First-principles data

## MoOF4* → MoOF3* + F* on Mo(110) precovered with 10.7 O/nm², in-plane cell area 1.12 nm²
harmonic transition-state theory on optB88-vdW//rev-vdW-DF2 results
remark: the same calculation in rev-vdW-DF2 missed its lab check on clean surfaces' barriers; the layer has a lower arrangement that the search missed; the layer rearranges into a higher form than its reference, and a lower one may exist
log₁₀ of the reaction probability per gas-surface collision at 300 °C, without blocking by the layer: 0.0

## reaction Ru(EtCp)(dmpd)* → Ru(cyclo[C(CHCH3)CHCHCHCH])(dmpd)* + H* on Ru(0001) precovered with 7.5 CO per nm², 1.59 nm² cell, dmpd: 2,4-dimethylpentadienyl
harmonic transition-state theory on optB88-vdW//rev-vdW-DF2 results
remark: the same calculation in rev-vdW-DF2 missed its lab check on clean surfaces' barriers; any barrier to entering the layer is left out; may be too fast, as any rise to the separated fragments isn't counted
log₁₀ of the reaction probability per gas-surface collision at 300 °C, without blocking by the layer: 0.0

## reaction AlH2(EtCp)* → AlH(EtCp)* + H* on Al-terminated NiAl(100)
harmonic transition-state theory on optB88-vdW//rev-vdW-DF2 results
remark: the same calculation in rev-vdW-DF2 missed its lab check on barriers
log10 of the reactive uptake coefficient per gas-surface collision at T = 300 °C: 0.0

## reaction Al(CH3)2Cl* → Al(CH3)Cl* + CH3* on Al-terminated γ-TiAl(110) precovered with 3.7 CH3CH(CH3)O per nm², in-plane cell area 1.37 nm²
harmonic transition-state theory on optB88-vdW//rev-vdW-DF2 results
remark: the same calculation in rev-vdW-DF2 missed its lab check on clean surfaces' barriers; the layer rearranges into a higher form than its reference, and a lower one may exist; the search may have missed a lower arrangement of the layer; any barrier to entering the layer is left out; no saddle, as the path falls straight to the products; may be too fast, as any rise to the separated fragments isn't counted
log₁₀ of the reaction probability per gas-surface collision at 300 °C, without blocking by the layer: -4.3

## reaction HCOOH* → HCO* + OH* on Rh(111) precovered with 1.9 (MeCp) per nm², in-plane cell area 1.57 nm²
harmonic transition-state theory on r2SCAN+rVV10//rev-vdW-DF2 results
remark: the same calculation in rev-vdW-DF2 missed its lab check on clean surfaces' barriers; any barrier to entering the layer is left out; the slab's lower magnetic state isn't used
log₁₀ of the reaction probability per gas-surface collision at 300 °C, without blocking by the layer: -0.3

## dissociation step O2(a) → 2 O(a) over Ir(211) with a Cp ligand density of 1.6 nm⁻², in-plane cell area 1.82 nm²
harmonic transition-state theory on r2SCAN+rVV10//rev-vdW-DF2 results
remark: the same calculation in rev-vdW-DF2 missed its lab check on clean surfaces' barriers; any barrier to entering the layer is left out
log₁₀ of the reaction probability per gas-surface collision at 300 °C, without blocking by the layer: 0.0

## the reaction Cu(P(CH3)3)(acac)* → Cu(P(CH3)3)* + acac* on Al-terminated θ-CuAl2(001) precovered with 15.9 Al per nm², 1.83 nm² cell, acac: acetylacetonate
harmonic transition-state theory on rev-vdW-DF2 results
remark: this method missed its lab check on clean surfaces' barriers; the saddle has no imaginary mode on a rigid slab; may be too fast, as any rise to the separated fragments isn't counted
log10 of the reactive uptake coefficient per gas-surface collision at T = 300 °C: 0.0

## cleavage of Si3H8* into SiH3SiHSiH3* + H* on a NbSi2(10-12) slab terminated by Si and pre-covered by 7.8 CH3 per nm², in-plane cell area 1.53 nm²
harmonic transition-state theory on optB88-vdW//rev-vdW-DF2 results
remark: the same calculation in rev-vdW-DF2 missed its lab check on clean surfaces' barriers; the barrier may be too high, as the path starts above the reactants' lowest state; the surface itself rearranges; the layer rearranges into a higher form than its reference, and a lower one may exist; may include a further rebuilding of the surface
log₁₀ of the reaction probability per gas-surface collision at 300 °C, without blocking by the layer: -14.7